Calculated properties

1. gas-phase abstraction Ru(acac)2(CO)2 + H → Ru(CH3C(O)CHC(CH2)O)(acac)(CO)2 + H2, acac: acetylacetonate: transition-state theory with Eckart tunneling on ωB97M-V//ωB97X-D3(BJ) (remark: not checked against measurements) decadic logarithm of the reaction rate constant in cm³ per molecule per second at 100 °C in the high-pressure limit -14.9, decadic logarithm of the reaction rate constant in cm³ per molecule per second at 200 °C in the high-pressure limit -14.1, decadic logarithm of the reaction rate constant in cm³ per molecule per second at 300 °C in the high-pressure limit -13.5, decadic logarithm of the reaction rate constant in cm³ per molecule per second at 400 °C in the high-pressure limit -13.0
2. the gas-phase ligand exchange SiHCl3 + BCl3 → SiCl4 + BHCl2: transition-state theory with Eckart tunneling on r2SCAN-D4//ωB97X-D3(BJ) (remark: not checked against measurements) decadic logarithm of the reaction rate constant in cm³ per molecule per second at 100 °C in the high-pressure limit -30.1, decadic logarithm of the reaction rate constant in cm³ per molecule per second at 200 °C in the high-pressure limit -26.8, decadic logarithm of the reaction rate constant in cm³ per molecule per second at 300 °C in the high-pressure limit -24.6, decadic logarithm of the reaction rate constant in cm³ per molecule per second at 400 °C in the high-pressure limit -23.1
3. the gas-phase reaction Al(CH3)3 + Si(NH2)(OSiH3)3 → Al(NHSi(OSiH3)3)(CH3)2 + CH4, second reactant: a molecular model of an amino group on oxide; surface modeled: silicon oxynitride: transition-state theory with Eckart tunneling on r2SCAN-D4//ωB97X-D3(BJ) (remark: not checked against measurements) decadic logarithm of the reaction rate constant in cm³ per molecule per second at 100 °C in the high-pressure limit -15.5, decadic logarithm of the reaction rate constant in cm³ per molecule per second at 200 °C in the high-pressure limit -15.7, decadic logarithm of the reaction rate constant in cm³ per molecule per second at 300 °C in the high-pressure limit -15.8, decadic logarithm of the reaction rate constant in cm³ per molecule per second at 400 °C in the high-pressure limit -15.8
4. homogeneous gas reaction WOF4 + H2O → W(OH)2F4 (addition route): transition-state theory with Eckart tunneling on PBE0-D3(BJ)//ωB97X-D3(BJ) (ωB97X-V for some structures) (remark: not checked against measurements; may be far slower at low pressure) decadic logarithm of the reaction rate constant in cm³ per molecule per second at 100 °C in the high-pressure limit -21.7, decadic logarithm of the reaction rate constant in cm³ per molecule per second at 200 °C in the high-pressure limit -20.0, decadic logarithm of the reaction rate constant in cm³ per molecule per second at 300 °C in the high-pressure limit -18.8, decadic logarithm of the reaction rate constant in cm³ per molecule per second at 400 °C in the high-pressure limit -17.9